Simulation summary

1. rutile SnO2, technetium substituting for tin (TcSn), charge +2, spin 1/2, about D2h symmetry: DD-PBE0 on HSE06 geometries net spin on all the O atoms 0.11 electrons, net spin on all the Sn atoms 0.05 electrons, net spin on all the Tc atoms 0.84 electrons
2. rutile TiO2 [P4_2/mnm], technetium substituting for titanium (TcTi), defect charge +2, electron spin 1/2, point symmetry ~C2: hybrid DFT (HSE06) net spin on all the O atoms 0.15 electrons, net spin on all the Tc atoms 0.80 electrons, net spin on all the Ti atoms 0.05 electrons
3. tetragonal SrTiO3 [I4/mcm], Re on Ti's site, charge 0, spin 3/2, about C4h symmetry: PBEsol on HSE06 geometries (remark: some of the distortion may be the host's own) net spin on all the O atoms 0.70 electrons, net spin on all the Re atoms 1.47 electrons, net spin on all the Sr atoms 0.04 electrons, net spin on all the Ti atoms 0.79 electrons
4. ZrSiO4 [I4_1/amd], defect pair of an oxygen vacancy defect and a silicon vacancy defect (VO–VSi), defect charge -1, electron spin 1/2, point symmetry ~C1: hybrid DFT (HSE06) (remark: this charge is never the stable one) net spin on all the O atoms 1.00 electrons, net spin on all the Si atoms 0.01 electrons, net spin on all the Zr atoms -0.01 electrons
5. cubic Y2O3 [Ia-3], Si on Y's site next to Si on Y's site, charge +1, spin 1/2, on the Y site with 6 O at a mean 2.28 Å and the Y site with 6 O at a mean 2.28 Å, about C1 symmetry: PBEsol on HSE06 geometries (remark: this charge is never the stable one) net spin on all the O atoms 0.37 electrons, net spin on all the Si atoms 0.01 electrons, net spin on all the Y atoms 0.62 electrons
6. monoclinic ZrO2, defect pair of silicon substituting for zirconium and strontium substituting for zirconium (SiZr–SrZr), defect charge -1, electron spin 1/2, point symmetry ~C1: r2SCAN on HSE06 geometries (remark: this charge is never the stable one) net spin on all the O atoms 1.02 electrons, net spin on all the Si atoms 0.00 electrons, net spin on all the Sr atoms 0.01 electrons, net spin on all the Zr atoms -0.02 electrons